Computed values

Formula; Symmetry; Theory; Mean interatomic distance between boron and its 6 nearest neighbouring atoms [Å]
Hf2Nb4B5; C2; PBE; 2.321